Computed values

Crystal & Space group & Case & Method & Result \\
\hline
Mg3Au4Zn & P4/mmm & - & r²SCAN & density of states within about 0.2 eV of the Fermi level 0.243 states/eV per atom \\
Y3Se2 & P-3m1 & Cl substituting for Se, 1 in 14 & SevenNet-0 (machine-learned potential) & substitution energy 0.51 eV \\